Relaxed structures from a DFT study of interstitial O in MgZnSe2 (P-4m2)

They can include metastable forms and reference structures, such as a clean host or a free molecule. Learned potentials proposed many of the starting structures, and made any amorphous part.

A periodic cell (Mg12OSe24Zn12, charge -1, net moment 1 μB), relaxed in HSE06 with forces of up to 0.19 eV/Å left:
49
Lattice="-4.0806 -8.1612 -5.8158 4.0806 -8.1612 5.8158 -8.1612 4.0806 5.8158" pbc="T T T"
Zn -6.223 -6.01 -2.84
Se -2.032 -12.104 -1.62
Se -2.073 -4.19 -1.581
Se -6.104 -8.142 -1.544
Se -6.309 -4.065 -1.366
Se -2.017 -8.155 -1.34
Mg -4.113 -4.103 -0.067
Mg -4.011 -12.228 -0.046
Mg -0.054 -12.127 -0.04
Mg -4.107 -8.145 0.048
Mg 0.044 -8.147 0.11
Mg -8.588 -4.18 0.197
Mg -11.903 -3.964 0.171
O -10.263 -4.096 1.373
Se -0.18 -14.096 1.53
Se -4.045 -10.202 1.507
Se -8.004 -6.269 1.529
Se -4.035 -6.096 1.546
Se -4.071 -2.063 1.5
Se -0.057 -2.074 1.47
Se -8.113 -2.04 1.532
Se 0.014 -10.181 1.611
Se 0.061 -6.081 1.566
Zn -10.13 -5.774 2.692
Zn -10.31 -2.396 2.685
Zn -6.119 -10.191 2.812
Zn -1.99 -6.124 2.914
Zn -6.085 -2.078 2.93
Zn -2.05 -2.028 2.923
Zn -2.052 -10.266 2.981
Zn 2.064 -10.215 3.027
Zn -6.041 -6.153 2.952
Zn 2.092 -6.096 3.017
Se -6.142 -12.265 4.049
Se -6.122 -8.213 4.304
Se -1.999 -8.163 4.31
Se -6.118 -4.104 4.326
Se -2.026 -4.072 4.305
Se -6.125 0.001 4.256
Se 2.209 -8.148 4.376
Mg -8.204 -0.044 5.741
Mg -4.074 -8.199 5.786
Mg 0.102 -8.179 5.777
Mg -4.064 -4.11 5.832
Mg -4.077 -0.051 5.766
Se -4.142 -6.174 7.296
Se -0.004 -6.132 7.273
Se -4.106 -2.054 7.3
Zn -2.066 -6.162 8.594

A periodic cell (Mg12OSe24Zn12, charge -2), relaxed in HSE06:
49
Lattice="-4.0806 -8.1612 -5.8158 4.0806 -8.1612 5.8158 -8.1612 4.0806 5.8158" pbc="T T T"
Zn -6.234 -6.011 -2.829
Se -2.023 -12.126 -1.623
Se -2.119 -4.209 -1.596
Se -6.12 -8.164 -1.547
Se -2.024 -8.163 -1.364
Se -6.33 -4.051 -1.36
Mg -0.108 -4.177 -0.077
Mg -4.127 -4.087 -0.058
Mg -3.987 -12.242 -0.05
Mg -0.057 -12.192 -0.043
Mg -4.102 -8.131 0.018
Mg 0.026 -8.194 0.074
Mg -11.875 -4.084 0.252
Mg -8.587 -4.053 0.264
O -10.236 -4.068 1.318
Se -0.219 -14.138 1.528
Se -4.045 -10.194 1.488
Se -7.974 -6.221 1.534
Se -4.023 -6.095 1.549
Se -0.143 -2.224 1.489
Se -4.082 -2.062 1.521
Se 0.014 -10.217 1.593
Se 0.085 -6.147 1.556
Se -8.029 -1.89 1.557
Zn -10.207 -5.678 2.529
Zn -10.254 -2.469 2.547
Zn -6.113 -10.196 2.812
Zn -1.962 -6.123 2.898
Zn -2.064 -2.084 2.921
Zn -2.049 -10.27 2.965
Zn 2.042 -10.235 3.048
Zn -6.034 -6.148 2.963
Zn 2.099 -6.113 3.045
Zn -6.075 -2.003 2.952
Se -6.133 -12.246 4.058
Se -6.092 -8.209 4.316
Se -1.959 -8.163 4.288
Se -6.113 -4.077 4.321
Se -2.038 -4.108 4.344
Se -6.132 0.049 4.316
Se 2.227 -8.175 4.397
Mg 0.121 -8.188 5.798
Mg -4.02 -8.144 5.783
Mg -4.082 -4.084 5.848
Mg -4.069 0.003 5.795
Se -4.16 -6.134 7.311
Se -0.026 -6.136 7.286
Se -4.104 -2.025 7.306
Zn -2.088 -6.135 8.618

A periodic cell (Mg12OSe24Zn12, charge -1, net moment 1 μB), relaxed in HSE06 with forces of up to 0.10 eV/Å left:
49
Lattice="-4.0806 -8.1612 -5.8158 4.0806 -8.1612 5.8158 -8.1612 4.0806 5.8158" pbc="T T T"
Zn -6.238 -6 -2.834
Se -2.013 -12.123 -1.608
Se -2.081 -4.189 -1.575
Se -6.117 -8.136 -1.546
Se -6.32 -4.052 -1.355
Se -2.019 -8.166 -1.347
Mg -4.119 -4.098 -0.062
Mg -0.059 -4.102 -0.062
Mg -4.003 -12.23 -0.046
Mg -0.039 -12.133 -0.021
Mg -4.111 -8.139 0.038
Mg 0.04 -8.145 0.106
Mg -8.576 -4.177 0.189
Mg -11.889 -3.958 0.181
O -10.237 -4.057 1.345
Se -0.184 -14.095 1.549
Se -4.041 -10.2 1.496
Se -8.019 -6.273 1.531
Se -4.033 -6.093 1.55
Se -4.078 -2.061 1.504
Se -0.038 -2.07 1.491
Se -8.117 -2.031 1.54
Se 0.015 -10.177 1.611
Se 0.073 -6.077 1.56
Zn -10.132 -5.84 2.732
Zn -10.308 -2.384 2.693
Zn -6.12 -10.21 2.798
Zn -6.045 -6.179 2.95
Zn -1.979 -6.117 2.913
Zn -6.091 -2.081 2.941
Zn -2.047 -2.025 2.914
Zn -2.051 -10.257 2.978
Zn 2.057 -10.218 3.034
Zn 2.094 -6.112 3.017
Se -6.144 -12.279 4.041
Se -6.124 -8.236 4.307
Se -1.987 -8.16 4.31
Se -6.123 -4.119 4.32
Se -2.023 -4.071 4.31
Se -6.141 0.002 4.266
Se 2.233 -8.157 4.389
Mg -4.066 -8.214 5.778
Mg 0.117 -8.181 5.778
Mg -4.069 -4.12 5.826
Mg -4.088 -0.054 5.765
Se -4.162 -6.185 7.288
Se -0.012 -6.135 7.273
Se -4.114 -2.062 7.297
Zn -2.086 -6.173 8.583

A periodic cell (Mg12OSe24Zn12, charge +2), relaxed in HSE06 with forces of up to 0.22 eV/Å left:
49
Lattice="-4.0806 -8.1612 -5.8158 4.0806 -8.1612 5.8158 -8.1612 4.0806 5.8158" pbc="T T T"
Zn -1.967 -5.997 -2.769
Zn -6.067 -5.877 -2.604
Se -1.805 -12.168 -1.583
Se -1.996 -8.069 -1.462
Se -6.153 -8.043 -1.488
Se -2.024 -3.957 -1.4
Se -6.242 -3.845 -1.304
Mg -3.877 -11.99 -0.167
Mg -4.078 -7.951 -0.066
Mg -8.535 -3.93 -0.105
Mg -8.165 -8.145 -0.003
Mg -0.013 -8.102 0.079
Mg -4.086 -3.897 0.057
Mg 0.126 -16.048 0.193
Mg -0.007 -12.28 0.187
Mg -0.057 -4.033 0.19
Se -3.922 -10.001 1.389
Se -8.266 -6.028 1.381
Se -4.05 -5.987 1.542
Se 0.078 -1.893 1.538
Se -0.02 -10.147 1.575
Se 0.024 -6.1 1.63
Se -4.061 -1.887 1.613
Se -8.105 -2.136 1.699
Se -0.027 -14.145 1.828
Zn -6.039 -10.53 2.337
Zn -6.207 -5.533 2.443
Zn -1.971 -1.887 2.903
Zn -2.025 -10.104 2.972
Zn 1.914 -10.099 3.05
Zn -10.164 -5.984 2.955
Zn -2.015 -5.997 2.981
Zn -6.069 -2.118 3.006
Se -5.4 -12.895 3.138
Se -1.94 -3.943 4.306
Se -2.075 -8.044 4.352
Se -6.124 -4.153 4.37
Se -6.22 -0.141 4.43
Se 2.133 -8.056 4.458
Se -6.202 -9.634 4.668
O -6.28 -11.345 5.329
Mg -3.999 -4.169 5.747
Mg -4.075 -8.471 5.836
Mg -0.038 -8.055 5.877
Se -4.459 -6.294 7.116
Se -4.146 -2.112 7.218
Se 0.158 -5.758 7.411
Zn -2.769 -6.649 8.707
Zn -6.076 -2.027 8.782

A periodic cell (Mg12OSe24Zn12, charge +2), relaxed in DD-RSH-CAM with forces of up to 0.12 eV/Å left:
49
Lattice="-4.0806 -8.1612 -5.8158 4.0806 -8.1612 5.8158 -8.1612 4.0806 5.8158" pbc="T T T"
Zn -1.965 -5.993 -2.766
Zn -6.068 -5.88 -2.591
Se -1.805 -12.169 -1.569
Se -1.994 -8.068 -1.453
Se -6.153 -8.048 -1.467
Se -2.02 -3.949 -1.387
Se -6.24 -3.841 -1.282
Mg -3.876 -11.981 -0.17
Mg -4.072 -7.95 -0.066
Mg -8.55 -3.918 -0.116
Mg -8.169 -8.147 -0.001
Mg -0.014 -8.105 0.081
Mg -4.081 -3.89 0.057
Mg -0.002 -12.287 0.185
Mg -0.058 -4.035 0.196
Se -3.916 -9.995 1.377
Se -8.282 -6.022 1.351
Se -4.052 -5.983 1.524
Se 0.079 -1.887 1.517
Se -0.018 -10.155 1.557
Se 0.019 -6.103 1.622
Se -4.062 -1.886 1.608
Se -8.101 -2.139 1.689
Se -0.029 -14.143 1.825
Zn -6.04 -10.511 2.342
Zn -6.219 -5.538 2.433
Zn -1.966 -1.886 2.903
Zn -2.021 -10.102 2.974
Zn 1.916 -10.092 3.045
Zn -10.165 -5.986 2.952
Zn -2.023 -6.003 2.981
Zn -6.068 -2.121 3.019
Se -5.413 -12.9 3.119
Se -1.94 -3.944 4.32
Se -2.071 -8.045 4.374
Se -6.13 -4.171 4.381
Se 2.143 -8.05 4.478
Se -6.221 -0.147 4.454
Se -6.202 -9.647 4.69
O -6.277 -11.329 5.33
Mg -4.006 -4.171 5.743
Mg -4.081 -8.476 5.833
Mg -0.03 -8.064 5.876
Mg -8.013 -11.956 6.007
Se -4.456 -6.295 7.096
Se -4.15 -2.115 7.203
Se 0.16 -5.751 7.4
Zn -2.773 -6.67 8.702
Zn -6.074 -2.027 8.778

A periodic cell (Mg12OSe24Zn12, charge +1, net moment 1 μB), relaxed in DD-RSH-CAM with forces of up to 0.11 eV/Å left:
49
Lattice="-4.0806 -8.1612 -5.8158 4.0806 -8.1612 5.8158 -8.1612 4.0806 5.8158" pbc="T T T"
Zn -6.185 -6.088 -2.852
Zn -2.042 -10.215 -2.814
Zn -2.058 -6.032 -2.789
Se -6.153 -8.144 -1.502
Se -2.004 -8.13 -1.483
Se -1.994 -12.251 -1.441
Se -6.449 -4.052 -1.432
Se -2.147 -4.022 -1.381
O -10.212 -4.059 -0.455
Mg -4.074 -8.089 -0.058
Mg -8.17 -8.107 0.002
Mg -4.279 -4.058 0.026
Mg 0.016 -12.21 0.089
Mg -0.003 -8.156 0.07
Mg -0.072 -4.061 0.078
Mg -12.058 -4.039 0.229
Mg -8.385 -4.047 0.327
Se -4.028 -10.149 1.418
Se -4.104 -6.105 1.518
Se -4.123 -2.01 1.514
Se -0.019 -14.202 1.64
Se 0.015 -10.183 1.605
Se -8.158 -6.168 1.617
Se 0.043 -6.113 1.562
Se 0.007 -2.05 1.603
Se -8.182 -1.927 1.63
Zn -6.087 -9.807 2.673
Zn -2.068 -10.189 2.947
Zn -2.037 -6.109 2.894
Zn -2.081 -2.027 2.912
Zn 2.07 -10.196 2.987
Zn -6.093 -6.076 2.968
Zn 2.078 -6.11 2.968
Zn -6.114 -2.033 2.971
Se -5.903 -12.217 3.646
Se -1.971 -8.143 4.314
Se -2.055 -4.072 4.294
Se -6.096 -8.122 4.38
Se 2.307 -8.148 4.364
Se -6.131 -4.058 4.367
Se -6.17 0.01 4.381
Mg 0.149 -8.21 5.729
Mg -4.005 -8.168 5.808
Mg -4.064 -4.067 5.804
Mg -0.01 -4.068 5.761
Se 0.055 -6.158 7.215
Se -4.094 -6.12 7.309
Se -4.088 -2.007 7.294
Zn -1.993 -6.482 8.477

A periodic cell (Mg12OSe24Zn12), relaxed in DD-RSH-CAM with forces of up to 0.37 eV/Å left:
49
Lattice="-4.0806 -8.1612 -5.8158 4.0806 -8.1612 5.8158 -8.1612 4.0806 5.8158" pbc="T T T"
Mg -3.958 -8.135 -5.618
Zn -2.035 -10.199 -2.855
Zn -2.05 -6.058 -2.852
Zn -6.178 -6.034 -2.823
Se -2.007 -12.24 -1.462
Se -6.137 -8.12 -1.482
Se -2.019 -8.128 -1.49
Se -6.214 -4.047 -1.357
Se -2.062 -4.041 -1.425
O -10.283 -4.084 -0.315
Mg -4.07 -12.226 -0.011
Mg -0.007 -8.155 0.05
Mg -8.189 -8.078 -0.019
Mg -4.069 -8.103 -0.019
Mg 0.012 -12.223 0.066
Mg -4.121 -4.055 0.058
Mg -0.016 -4.058 0.064
Mg -8.375 -4.054 0.155
Se -4.047 -10.155 1.455
Se -4.073 -6.108 1.549
Se -4.086 -2.001 1.544
Se -0.04 -14.209 1.622
Se -0.005 -10.185 1.574
Se -8.154 -6.127 1.578
Se 0.023 -6.115 1.555
Se -0.021 -2.062 1.612
Se -8.171 -1.975 1.574
Zn -6.167 -9.997 2.733
Zn -6.11 -6.094 2.949
Zn -2.027 -6.116 2.934
Zn -6.127 -2.002 2.942
Zn -2.066 -10.234 2.969
Zn 2.053 -10.198 2.953
Zn 2.065 -6.111 2.956
Zn -2.069 -2.023 2.967
Se -5.748 -12.212 3.753
Se -6.129 -8.158 4.332
Se -1.977 -8.163 4.327
Se 2.242 -8.157 4.347
Se -2.051 -4.077 4.341
Se -6.143 -4.05 4.332
Se -6.165 0.06 4.326
Mg -4.05 -8.197 5.778
Mg 0.124 -8.184 5.77
Mg -4.099 -4.064 5.817
Se -4.152 -6.146 7.252
Se 0.038 -6.142 7.258
Se -4.144 -1.981 7.254
Zn -2.082 -6.263 8.533

A periodic cell (Mg12OSe24Zn12, charge -1, net moment 1 μB), relaxed in DD-RSH-CAM with forces of up to 0.22 eV/Å left:
49
Lattice="-4.0806 -8.1612 -5.8158 4.0806 -8.1612 5.8158 -8.1612 4.0806 5.8158" pbc="T T T"
Zn -2.114 -6.259 -2.99
Zn -6.225 -6.015 -2.844
Se -2.01 -12.149 -1.549
Se -6.109 -8.148 -1.544
Se -2.08 -4.135 -1.514
Se -2.015 -8.147 -1.379
Se -6.32 -4.054 -1.358
Mg -4.03 -12.232 -0.032
Mg -0.011 -12.14 0.003
Mg -4.097 -8.139 0.012
Mg -4.149 -4.092 -0.037
Mg -0.029 -4.095 -0.03
Mg 0.031 -8.139 0.082
Mg -8.549 -4.171 0.169
Mg -11.896 -3.963 0.178
O -10.222 -4.064 1.3
Se -4.044 -10.19 1.477
Se -8.043 -6.28 1.511
Se -4.04 -6.106 1.525
Se -4.08 -2.056 1.494
Se -0.008 -2.078 1.487
Se -8.155 -2.019 1.523
Se -0.145 -14.101 1.559
Se 0.013 -10.162 1.598
Se 0.07 -6.089 1.554
Zn -6.129 -10.218 2.789
Zn -10.137 -5.939 2.803
Zn -6.063 -6.187 2.931
Zn -1.99 -6.118 2.911
Zn -6.122 -2.075 2.903
Zn -2.025 -2.039 2.882
Zn -2.061 -10.245 2.975
Zn 2.064 -10.183 3.01
Se -6.141 -12.282 4.043
Se -6.121 -8.238 4.307
Se -1.99 -8.158 4.322
Se -6.135 -4.118 4.31
Se -2.029 -4.073 4.314
Se -6.143 -0.007 4.266
Se 2.229 -8.145 4.412
Mg -4.085 -0.055 5.745
Mg -4.067 -8.217 5.777
Mg 0.107 -8.184 5.782
Mg -4.084 -4.126 5.799
Se -4.16 -6.18 7.265
Se -0.007 -6.138 7.259
Se -4.116 -2.068 7.261
Zn -2.087 -6.179 8.584
Zn -6.056 -2.032 8.814

A periodic cell (Mg12OSe24Zn12, charge -2), relaxed in DD-RSH-CAM:
49
Lattice="-4.0806 -8.1612 -5.8158 4.0806 -8.1612 5.8158 -8.1612 4.0806 5.8158" pbc="T T T"
Zn -6.231 -6.007 -2.828
Se -2.028 -12.105 -1.622
Se -2.121 -4.231 -1.593
Se -6.114 -8.162 -1.537
Se -2.02 -8.162 -1.349
Se -6.338 -4.053 -1.336
Mg -3.986 -12.238 -0.053
Mg -0.111 -4.183 -0.083
Mg -4.129 -4.09 -0.066
Mg -0.068 -12.181 -0.045
Mg -4.095 -8.132 0.017
Mg 0.026 -8.192 0.08
Mg -11.846 -4.081 0.274
Mg -8.618 -4.054 0.284
O -10.236 -4.066 1.334
Se -0.22 -14.13 1.509
Se -4.043 -10.194 1.479
Se -7.98 -6.227 1.515
Se -4.025 -6.094 1.535
Se 0.088 -6.141 1.545
Se -0.143 -2.226 1.467
Se -4.081 -2.063 1.501
Se -8.029 -1.888 1.538
Se 0.017 -10.217 1.583
Zn -10.208 -5.663 2.521
Zn -10.254 -2.478 2.537
Zn -6.117 -10.19 2.816
Zn -1.963 -6.124 2.901
Zn -2.061 -2.082 2.917
Zn -6.075 -2.007 2.946
Zn -2.048 -10.275 2.973
Zn -6.041 -6.149 2.961
Zn 2.099 -6.111 3.05
Zn 2.046 -10.241 3.05
Se -6.135 -12.246 4.069
Se -6.101 -8.208 4.335
Se -1.957 -8.164 4.308
Se -6.114 -4.079 4.336
Se -6.132 0.045 4.328
Se 2.244 -8.178 4.413
Se -2.037 -4.107 4.356
Mg 0.135 -8.189 5.792
Mg -4.022 -8.141 5.778
Mg -4.082 -4.086 5.85
Mg -4.068 -0.003 5.79
Se -4.161 -6.137 7.3
Se -0.023 -6.138 7.267
Se -4.111 -2.026 7.294
Zn -2.083 -6.14 8.619

A periodic cell (Mg12OSe24Zn12, charge -1, net moment 1 μB), relaxed in DD-RSH-CAM with forces of up to 0.27 eV/Å left:
49
Lattice="-4.0806 -8.1612 -5.8158 4.0806 -8.1612 5.8158 -8.1612 4.0806 5.8158" pbc="T T T"
Zn -6.228 -6.028 -2.834
Se -2.021 -12.155 -1.554
Se -6.112 -8.155 -1.532
Se -2.076 -4.179 -1.535
Se -2.018 -8.168 -1.357
Se -6.309 -4.066 -1.355
Mg -4.034 -12.236 -0.03
Mg -0.024 -12.142 -0.006
Mg -4.108 -8.141 0.032
Mg -4.127 -4.093 -0.048
Mg -0.039 -4.1 -0.036
Mg 0.038 -8.144 0.096
Mg -8.549 -4.174 0.173
Mg -11.899 -3.96 0.167
O -10.226 -4.04 1.32
Se -0.162 -14.105 1.549
Se -4.044 -10.196 1.486
Se -8.05 -6.273 1.52
Se -4.045 -6.101 1.529
Se -4.072 -2.058 1.49
Se 0.007 -2.066 1.48
Se -8.155 -2.02 1.508
Se 0.015 -10.174 1.601
Se 0.065 -6.088 1.558
Zn -6.121 -10.194 2.805
Zn -10.141 -5.925 2.806
Zn -10.29 -2.288 2.77
Zn -6.066 -6.155 2.94
Zn -1.995 -6.128 2.913
Zn -6.117 -2.067 2.895
Zn -2.017 -2.042 2.882
Zn -2.059 -10.258 2.979
Zn 2.067 -10.22 3.016
Zn 2.102 -6.123 3.007
Se -6.136 -12.269 4.05
Se -6.126 -8.211 4.306
Se -1.993 -8.166 4.324
Se -6.133 -4.099 4.319
Se -2.027 -4.076 4.309
Se -6.144 -0.004 4.265
Se 2.229 -8.165 4.402
Mg -4.072 -8.198 5.779
Mg 0.111 -8.185 5.778
Mg -4.075 -4.112 5.807
Mg -4.092 -0.055 5.754
Se -4.15 -6.168 7.271
Se -0.008 -6.142 7.262
Se -4.109 -2.062 7.276
Zn -2.078 -6.178 8.597
